Computed values

Sn2Ge5Si (P3m1), B substituting for Si, 1 in 4; DFT-PBEsol (remark: doubtful); substitution energy 0.77 eV
CuScSi (P31m, #157), Ta_Sc, 1 in 9; r²SCAN+D3(BJ)-ATM (remark: doubtful: it includes the strain energy of another functional's geometry); substitution energy 1.36 eV
AgSrAs (P6₃/mmc, #194), Pb_Ag, 1 in 8; r²SCAN+rVV10 (remark: doubtful: it includes the strain energy of another functional's geometry); substitution energy 1.69 eV
willemite-II Si₃N₄, Bi_Si, 1 in 12; MACE-MPA-0 (machine-learned potential); substitution energy 6.06 eV
SiGe (P2₁/m, #11), Bi_Ge (next to 3 Ge and 1 Si), under -1.2% of biaxial strain in the (001) plane ({110} on the underlying cubic axes), 1 in 16; DFT (r2SCAN) (remark: doubtful: it includes the strain energy of another functional's geometry); substitution energy 1.76 eV
Si₆CGe₅ (Pmm2, #25), B_Si (site 2 of 4), 1 in 12; DFT-PBE (remark: doubtful); substitution energy 1.49 eV
AlGa₂P₃ (P3m1, #156), Zn_Ga (site 2 of 2), 1 in 8; PBE+D3 (remark: doubtful: it includes the strain energy of another functional's geometry); substitution energy 1.09 eV
MoCSi (I4mm, #107), Ga_C, 1 in 9; DFT-PBEsol; substitution energy -1.25 eV